Simulation summary

intermetallic V3Cu2 [#139], 6 GPa
functional: DFT (r2SCAN)
near-Fermi-level density of states (DOS, window half-width ≈ 0.2 eV): 0.680 states/eV per atom

intermetallic AuNi2In [#119]
functional: optB88-vdW
near-Fermi-level density of states (DOS, window half-width ≈ 0.2 eV): 0.612 states/eV per atom
average band velocity magnitude at EF: 4.623 10⁵ m/s

KCu3O2 (potassium copper oxide) [#3]
functional: DFT-PBEsol
calculated lowest direct bandgap: 1.027 eV

SrTiSi2O7 [#63]
functional: DFT (LDA)
average volume per atom: 12.0 Å3/atom

GeBiTe2Se [#5]
functional: r2SCAN+rVV10
remark: doubtful: it includes the strain energy of another functional's geometry
formation energy per atom: -0.24 eV per atom

ZnH4O2BrCl [Cm]
functional: DFT-PBEsol
⟨dNN⟩ (Zn site, 2-fold coordination): 2.030 Å

CaAg2 [Imma], +1.5% biaxial strain in the (010) plane
functional: DFT-PBEsol
near-Fermi-level density of states (DOS, window half-width ≈ 0.2 eV): 0.366 states/eV per atom
strain energy Es: 3.816 meV atom⁻¹
average in-plane normal stress (+ tensile, − compressive): 1.739 GPa

Ga2AlAsSb2 [#156], uniaxial ε_[0001] = +2.25%, ε⊥ = 0
functional: hybrid DFT (HSE06)
lowest Γ-point phonon frequency excluding acoustic modes (imaginary reported as negative): 49.58 1/cm

Al4SnAs2Se [#121]
functional: PET-MAD-S 1.6 (machine-learned potential)
elastic stiffness constant C44: 43.94 GPa
ω_max(Γ) of the simulation cell: 367.6 1/cm
νH: 0.262
aggregate compressional wave velocity VP: 5.242 km s⁻¹
aggregate shear-wave velocity VS: 2.979 km s⁻¹
Debye characteristic temperature from elastic data: 338.4 K

ScTaO2 (scandium tantalum oxide) [#160]
functional: DFT-PBEsol
average volume per atom: 11.0 Å3/atom

LaCoP (lanthanum cobalt phosphide) [#109], ε_biax = +0.8% in the (001) plane
functional: PET-OMat-S (machine-learned potential)
average volume per atom: 19.1 Å3/atom

HfTi2SiC4 [P3m1], -0.8% biaxial strain in the (0001) plane
functional: hybrid DFT (HSE06)
calculated band gap: 1.31 eV

KLi2VO4 (potassium lithium vanadium oxide) [#121]
functional: DFT (r2SCAN)
static εr: 8.0

SrIrGe3 (strontium iridium germanide) [#107]
functional: r2SCAN+rVV10
formation energy per atom: -0.59 eV per atom

Zn7S3Te4 [#44]
functional: DFT (r2SCAN)
calculated lowest direct bandgap: 1.134 eV

Sr3ZnO4 [Cmmm]
functional: DFT (LDA)
average volume per atom: 14.8 Å3/atom